Interstitial Ni (Niᵢ) in c-BAs was studied in DD-RSH-CAM, where its distance from the Ni atom to its nearest neighbour, B (charge +1) equals 2.12 Å.